1. hydroxylated hexagonal La2O3(0001), with 10.0 OH per nm², reaction OH* + tBuOH → OtBu* + H2O (surface group's replacement), 1.20 nm² cell: ωB97M-V//r²SCAN+rVV10 (remark: not checked against measurements) adsorption energy before reaction (negative if bound) -1.12 eV
2. H-terminated Ge(100)-(2×1) (one H per dimer atom), etch step (*Ge)2(*GeH)Ge• + Cl2(g) → (*Ge)2(*GeH)GeCl + Cl(g) (the dangling bond taking Cl from Cl2), periodic slab with a lateral area of 1.28 nm²: HSE06-D3(BJ)//r²SCAN+rVV10 (remark: not checked against measurements; without the halogen atom's spin-orbit coupling) reactant adsorption energy (negative if bound) -0.32 eV
3. hydroxylated β-Ga2O3 substrate, (010) face, OH site density 5.8 nm^-2 (terminal) and 5.8 nm^-2 (bridging), reaction O-In(NMe2)2* + H2O → O-In(NMe2)(OH)* + HNMe2 (co-reactant's ligand exchange; following O-H* + In(NMe2)3 → O-In(NMe2)2* + HNMe2; the grafted In is bonded to one O and two OH of the surface), 1.37 nm² slab cell: HSE06-D3(BJ)//r²SCAN+rVV10 (remark: not checked against measurements) adsorption energy before reaction (negative if bound) -0.67 eV, E_rxn at the most stable site found (separated products vs. separated reactants) -0.68 eV, reaction energy ΔE, separated reactants → adsorbed products (before desorption) -1.01 eV
4. clean monoclinic HfO2(-111), reaction Si2H6 → SiH3* + SiH3* (dissociative adsorption), periodic cell with a 1.31 nm² cross section: r²SCAN+rVV10 (remark: not checked against measurements) reactant adsorption energy (negative if bound) -1.09 eV, E_rxn of the product vs. separated reactants -1.48 eV